DFT results

## orthorhombic CdPb4TeS4 (Immm)
r2SCAN results
remark: doubtful: the cell and its end members may not have kept one structure
mixing enthalpy with respect to Immm Pb4CdTe5 and Immm Pb4CdS5: 33.23 meV per atom